Computed values

When Si substituting for Ga in AgGaNBr (R3m) (1 in 7) is calculated with DFT-PBE, the calculated gap between the highest occupied and lowest unoccupied levels is 0.000 eV.
When neutral antisite W on the Se sublattice (W$_\text{Se}$) (site 2 of 4) in WSSe (P3m1, No. 156) (36-atom cell) is calculated with vdW-DF-cx (remark: doubtful: the moment doesn't fit the electron count, so bands are partly filled on this k-mesh), the calculated gap between the highest occupied and lowest unoccupied levels is 0.000 eV.
We ran LAK on a C-on-N substitution (C$_\text{N}$) (next to 1 Si) in zinc silicon nitride (R3m, No. 160) (under -1.2% of biaxial strain in the (0001) plane (on the ordered crystal's own axes), 25% C) and found that its calculated gap between the highest occupied and lowest unoccupied levels is 0.000 eV.
We ran DFT-PBE on TiSi2-type RuAl$_{2}$ and found that its calculated gap between the highest occupied and lowest unoccupied levels is 0.082 eV.
When a Ba-on-Sr substitution (Ba$_\text{Sr}$) in Sr$_{6}$GaN$_{5}$ (P6$_{3}$/mcm, No. 193) (1 in 12) is calculated with HSE06@PBE, the calculated gap between the highest occupied and lowest unoccupied levels is 1.198 eV.
We ran DFT (LDA) on a neutral Ga vacancy (site 1 of 3) in GaAlSb2 (Cm) (36-atom cell) and found that its calculated gap between the highest occupied and lowest unoccupied levels is 0.000 eV.
When a Sb-on-Zr substitution (Sb$_\text{Zr}$) in ordered Zr$_{0.5}$Ti$_{0.5}$S$_{1.5}$Se$_{0.5}$ (P3m1, No. 156) (1 in 4) is calculated with PBE0 (remark: doubtful: the moment doesn't fit the electron count, so bands are partly filled on this k-mesh), the calculated gap between the highest occupied and lowest unoccupied levels is 0.000 eV, the net magnetic moment of the simulation cell (spin only) is 0.502 μB and the maximum local spin moment is 0.077 μB.
We ran DFT (LDA) on neutral antisite As on the Ge sublattice (As$_\text{Ge}$) in chalcopyrite cadmium germanium diarsenide (I$\bar{4}$2d, No. 122) (32-atom cell) and found that its calculated gap between the highest occupied and lowest unoccupied levels is 0.000 eV.
We ran DFT (LDA) on a neutral Sb interstitial in GaAl4Sb5 (Cm) (30-atom cell) and found that its calculated gap between the highest occupied and lowest unoccupied levels is 0.000 eV.
We ran DFT-PBE on neutral antisite As on the In sublattice (As$_\text{In}$) (site 1 of 2) in ordered In$_{0.75}$Ga$_{0.25}$P$_{0.5}$As$_{0.5}$ (Amm2, No. 38) (32-atom cell) and found that its calculated gap between the highest occupied and lowest unoccupied levels is 0.000 eV.
When a neutral H interstitial in SiO2 (Fddd) (36-atom cell) is calculated with AM05 (remark: doubtful: the cell's symmetry or starting geometry may have kept it from a lower structure), the calculated gap between the highest occupied and lowest unoccupied levels is 0.000 eV.
We ran HSEsol on a P-on-S substitution (P$_\text{S}$) (next to 2 Cd and 4 Mg) in ordered Mg$_{0.5}$Cd$_{0.5}$S (P4/mmm, No. 123) (1 in 16) and found that its calculated gap between the highest occupied and lowest unoccupied levels is 0.000 eV.
When a Nb-on-Hf substitution (Nb$_\text{Hf}$) in HfSnS$_{3}$Se (P3m1, No. 156) (1 in 4) is calculated with vdW-DF-cx, the calculated gap between the highest occupied and lowest unoccupied levels is 0.000 eV.
We ran PBE+D3 on an As-on-Te substitution (As$_\text{Te}$) (next to 4 Cd) in ordered Cd$_{0.6}$Hg$_{0.4}$Te (I$\bar{4}$m2, No. 119) (20% As) and found that its calculated gap between the highest occupied and lowest unoccupied levels is 0.000 eV.
We ran PBE+D3 on Cd$_{6}$S$_{3}$SeTe$_{2}$ (P3m1, No. 156) and found that its calculated gap between the highest occupied and lowest unoccupied levels is 0.023 eV.
When a neutral Mo vacancy (V$_\text{Mo}$) in ordered W$_{0.5}$Mo$_{0.5}$S$_{2}$ (P$\bar{6}$m2, No. 187) (24-atom cell) is calculated with B3LYP (remark: doubtful: the moment doesn't fit the electron count, so bands are partly filled on this k-mesh), the calculated gap between the highest occupied and lowest unoccupied levels is 0.000 eV, the net magnetic moment of the simulation cell (spin only) is 1.5 μB and the maximum local spin moment is 0.181 μB.
We ran DFT (LDA) on an As-on-Bi substitution (As$_\text{Bi}$) (site 3 of 3) in Bi$_{3}$Sb$_{3}$SeTe$_{8}$ (P1, No. 1) (1 in 6) and found that its calculated gap between the highest occupied and lowest unoccupied levels is 0.067 eV.
When a neutral Sb vacancy (V$_\text{Sb}$) (site 4 of 4) in InGa$_{5}$As$_{2}$Sb$_{4}$ (P3m1, No. 156) (36-atom cell) is calculated with PBEsol+D3(BJ), the calculated gap between the highest occupied and lowest unoccupied levels is 0.000 eV.
We ran r2SCAN+rVV10 on a Bi-on-Se substitution (Bi$_\text{Se}$) (site 1 of 4) in ordered W$_{0.5}$Mo$_{0.5}$SeTe (P3m1, No. 156) (1 in 16) (remark: doubtful: the moment doesn't fit the electron count, so bands are partly filled on this k-mesh) and found that its calculated gap between the highest occupied and lowest unoccupied levels is 0.000 eV.
We ran DFT-PBEsol on Ga$_{15}$FeSe$_{16}$ (P3m1, No. 156) and found that its calculated gap between the highest occupied and lowest unoccupied levels is 0.000 eV.
We ran DFT-PBEsol on a C-on-Ge substitution (C$_\text{Ge}$) (next to 4 Si) in SnSi$_{2}$Ge$_{3}$ (I$\bar{4}$m2, No. 119) (6.67% C) and found that its calculated gap between the highest occupied and lowest unoccupied levels is 0.191 eV.
We ran DFT-PBE on a neutral O interstitial defect (O$_\text{i}$) in In$_{5}$AlN$_{6}$ (P3m1, No. 156) (36-atom cell) and found that its calculated gap between the highest occupied and lowest unoccupied levels is 0.126 eV.
When a neutral Bi vacancy (V$_\text{Bi}$) (next to 6 Se) in laitakarite (Bi$_{4}$Se$_{3}$) (28-atom cell) is calculated with PBE+D3 (remark: doubtful: the moment doesn't fit the electron count, so bands are partly filled on this k-mesh), the calculated gap between the highest occupied and lowest unoccupied levels is 0.000 eV.
We ran PW91 on Si substituting for As (site 2 of 2) in In2Al2As2SbP (Pm) (25% Si) and found that its calculated gap between the highest occupied and lowest unoccupied levels is 0.000 eV.